First-principles data

r²SCAN+rVV10 with HSE06 band edges run on film of Ti5Si3 (10-10) (P63/mcm) on GeTe (11-20) (R3m) (remark: this method failed a lab check: a barrier's change between two metals on one substrate) finished: electron barrier = 0.682 eV
r2SCAN run on HfC/ZnSe (001) interface finished: interface energy = -0.236 J/m²
r2SCAN run on In1 O1 Sc2 (space group P63/mmc, hexagonal) finished: net moment = 0.00 μB/atom
r2SCAN run on IrOs/a-HfO2 (remark: a learned potential made the glass; this method failed a lab check: effective work function on HfO₂) finished: effective work function = 4.50 eV